DFT results

La3Ni2Sn4 (C2/m); r2SCAN meta-GGA; reflectance (450 nm): 45 %; reflectance (550 nm): 47 %; reflectance (633 nm): 48 %; reflectance (650 nm): 48 %
ZnCoSnO4 (Imma); HSE06 hybrid DFT; computed band gap: 2.3 eV